Simulation summary

When neutral Te_I in HfTeHI (space group R3m) (28-site supercell, all Δμ = 0 relative to the elemental phases) is calculated with HSE06+D3(BJ) (remark: doubtful: it includes the strain energy of another functional's geometry), the formation energy is 1.58 eV. We ran mBEEF on neutral V_Sn (next to 2 Se and 4 Te) in Sn2Ge5Se3Te4 (space group P1) (28-site supercell, all Δμ = 0 relative to the elemental phases) (remark: doubtful: it includes the strain energy of another functional's geometry) and found that its formation energy is 0.74 eV. When neutral V_Nb (site 4 of 5) in Nb5WC2N4 (space group P3m1) (48-site supercell, all Δμ = 0 relative to the elemental phases) is calculated with rev-vdW-DF2 (remark: doubtful: it includes the strain energy of another functional's geometry), the formation energy is 4.18 eV. We ran r2SCAN+SOC on neutral W_Nb in NbW2Mo5 (space group I4/mmm) (32-site supercell, all Δμ = 0 relative to the elemental phases) (remark: doubtful: it includes the strain energy of another functional's geometry) and found that its formation energy is 0.45 eV. We ran MACE-MPA-0+D3(BJ) (machine-learned potential) on neutral V_K (10-fold site) in K5AuO2Te (space group P4/mmm) (36-site supercell, all Δμ = 0 relative to the elemental phases) and found that its formation energy is 1.94 eV. We ran DFT-r2SCAN on neutral H_i in Fe4Pt3Pd (space group P4/mmm) (32-site supercell, all Δμ = 0 relative to the elemental phases) and found that its formation energy is 0.28 eV. When neutral V_Mo in Mo3Ru (space group Pm-3n) (ruthenium-rich, 32 atoms/cell) is calculated with DFT-r2SCAN, the formation energy is 2.50 eV. We ran r2SCAN+rVV10 on neutral V_Ba in BaNi3Zn2 (space group P6/mmm) (36-site supercell, all Δμ = 0 relative to the elemental phases) and found that its formation energy is 1.49 eV. When neutral Fe_Ta in TaFe4In (space group F-43m) (24-site supercell, all Δμ = 0 relative to the elemental phases) is calculated with rMS-RPBEl (remark: doubtful: it includes the strain energy of another functional's geometry), the formation energy is 1.10 eV. When neutral V_In (site 3 of 4) in In4Al3As4Sb3 (space group Imm2) (28-site supercell, all Δμ = 0 relative to the elemental phases) is calculated with DFT (LDA) (remark: doubtful: it includes the strain energy of another functional's geometry), the formation energy is 3.61 eV. We ran DFT-r2SCAN on neutral V_In in Y6PtIn2 (space group P-62m) (27-site supercell, all Δμ = 0 relative to the elemental phases) and found that its formation energy is 2.64 eV. When a neutral Se vacancy (site 2 of 2) in Y4GaTeSe2 (space group P2/m) (32-atom cell, from the pure elements) is calculated with SevenNet-l3i5 (machine-learned potential), the formation energy is 3.99 eV.